DFT results

## AlInN2 (P4/mmm)
r²SCAN+D3(BJ) results
energy of mixing from AlN and InN in the Fm-3m structure: 329.7 meV/atom

## AlIn3N4 (Pm-3m, no. 221)
DFT (PBEsol) results
remark: doubtful: it includes the strain energy of another functional's geometry
energy of mixing from AlN and InN in the Fm-3m structure: 182.9 meV/atom